Task: estimate the r2SCAN+rVV10 result for amorphous zirconium tantalum oxide (Zr0.53Ta0.47O2.235) (remark: a learned potential made the glass).
Answer: average Born effective charge of O -2.54 e, average Born effective charge of Ta 6.00 e and average Born effective charge of Zr 5.39 e

Task: estimate the a learned potential result for amorphous Si19Ga14Ge7Se60.
Answer: mass density ρm 3.839 g/cc, atomic number density ρ0 34.221 atoms/nm³ and ⟨r⟩ 2.958

Q: What does r2SCAN+rVV10 give for amorphous Ti62Ge27Zr11 oxide (remark: a learned potential made the glass; this method failed its lab check; its conductivities tend to be low)?
A: The AF thermal conductivity at 600 K is 1.25 W m-1 K-1.

Q: What does r2SCAN+rVV10 give for amorphous Sb27As22Sn15Te36 (remark: a learned potential made the glass)?
A: The isochoric specific heat capacity from harmonic phonons at 500 K is 0.218 kJ/(kg K) and the isochoric specific heat capacity from harmonic phonons at 600 K is 0.219 kJ/(kg K).